Simulation summary

Task: estimate the rev-vdW-DF2 result for BHOH adsorbed on Ru(0001) (remark: a bond is so stretched that an adsorbate may be little more than its pieces).
Answer: net Bader charge on the adsorbate -0.05 e, work function change on adsorption (one adsorbate per 1.02 nm²) -0.12 eV and highest harmonic wavenumber of the adsorbate 3676 cm-1